Simulation summary

r2SCAN-L gives Nb2V3Al (space group R-3m, rhombohedral) (biaxial ε∥ = +2.4%, (11-20) plane) a density of states within about 0.2 eV of the Fermi level of 1.063 states/eV per atom.
r²SCAN gives LaYCu2Ga6 (space group Amm2, orthorhombic) a formation energy of -0.57 eV per atom.
r²SCAN predicts that nickel trifluoride (space group Pm-3m, cubic) (remark: doubtful; without LO-TO splitting) has a highest zone-center phonon of 576 cm⁻¹.
r²SCAN predicts that Cs4InF5 (space group I4) (remark: without LO-TO splitting) has a highest zone-center phonon of 333 cm⁻¹.